With transition-state theory on HSE06-D3(BJ)//r2SCAN+rVV10, we obtain for MoO2Cl2 adsorbed on a full inhibitor layer of aniline (bound by aniline → C6H6N* + H*; 1.7 per nm²), less one molecule per cell, on bare a-HfO2 (1.19 nm² cell, gas at 10 Pa) (remark: not checked against measurements; one patch of a glass that a learned potential made; the reference layer relaxed to a lower form; with estimated vibrations) a log10 of the equilibrium fractional coverage by the intact molecule, ignoring reactions (400 °C) of 0.0.
With transition-state theory on optB88-vdW//r2SCAN+rVV10, we obtain for bis(ethylcyclopentadienyl)ruthenium adsorbed on a full inhibitor layer of diethyl disulfide (bound by Et2S2 → 2 C2H5S*; 2.8 per nm²) on clean TiN(100) (1.78 nm² cell, gas at 10 Pa) (remark: not checked against measurements; its electronic state is in doubt; with estimated vibrations) a log10 of the equilibrium fractional coverage by the intact molecule, ignoring reactions (250 °C) of -7.2.
Calculations on bis(hexafluoroacetylacetonato)copper adsorbed on a full inhibitor layer of (dimethylamino)trimethylsilane (bound by SiMe3(NMe2) → SiC5H14N* + ½ H2; 1.9 per nm²), less one molecule per cell, on bare Ru(0001) (1.57 nm² cell, gas at 10 Pa) with transition-state theory on r2SCAN+rVV10 (remark: not checked against measurements; with estimated vibrations) yield a log10 of the equilibrium fractional coverage by the intact molecule, ignoring reactions (250 °C) of 0.0.
With transition-state theory on rev-vdW-DF2//r2SCAN+rVV10, we obtain for HfCl4 adsorbed on a full inhibitor layer of butanethiol (bound by BuSH + OH* → C4H9S* + H2O; 5.7 per nm²), less one molecule per cell, on OH-covered wurtzite CoO(0001) (5.7 bridging OH/nm²) as a model for the native oxide on Co (1.40 nm² cell, gas at 10 Pa) (remark: not checked against measurements; this method nearly closes the oxide's gap; with estimated vibrations) a log10 of the equilibrium fractional coverage by the intact molecule, ignoring reactions (250 °C) of -8.6.
Calculations on tetrakis(dimethylamido)zirconium adsorbed on a full inhibitor layer of aniline (bound by aniline → C6H6N* + ½ H2; 2.7 per nm²), less one molecule per cell, on clean (110) surface of tungsten (1.48 nm² cell, gas at 10 Pa) with transition-state theory on r2SCAN+rVV10 (remark: not checked against measurements; its electronic state is in doubt; with estimated vibrations) yield a log10 of the equilibrium fractional coverage by the intact molecule, ignoring reactions (250 °C) of -5.9.
With transition-state theory on optB88-vdW//r2SCAN+rVV10, we obtain for H2 adsorbed on a full inhibitor layer of 2,2,6,6-tetramethyl-3,5-heptanedione (enol) (bound by Hthd + OH* → C11H19O2* + H2O; 1.8 per nm²) on a-Al2O3 (7.2 OH/nm²) (1.11 nm² cell, gas at 10 Pa) (remark: r2SCAN+rVV10 missed its lab check on layers' densities and losses; one patch of a glass that a learned potential made; the slab has a lower form) a log10 of the equilibrium fractional coverage by the intact molecule, ignoring reactions (250 °C) of -7.9.
With transition-state theory on rev-vdW-DF2//r2SCAN+rVV10, we obtain for tricarbonyl(trimethylenemethane)ruthenium adsorbed on a full inhibitor layer of (3-aminopropyl)triethoxysilane (bound by APTES + H* → SiC7H18NO2* + C2H6O; 0.7 per nm²) on methylated a-SiO2 representing SiOCH, with surface densities of 2.8 nm⁻² for Si-CH3 and 1.4 nm⁻² for OH (1.45 nm² cell, gas at 10 Pa) (remark: not checked against measurements; one patch of a glass that a learned potential made; the slab may have a lower form; with estimated vibrations) a log10 of the equilibrium fractional coverage by the intact molecule, ignoring reactions (250 °C) of -8.7.
Calculations on dimethylbis(methylcyclopentadienyl)hafnium adsorbed on clean (111) surface of copper (1.48 nm² cell, gas at 10 Pa) with transition-state theory on rev-vdW-DF2//r2SCAN+rVV10 (remark: this method missed its lab check on desorption) yield a log10 of the equilibrium fractional coverage by the intact molecule, ignoring reactions (250 °C) of -5.4.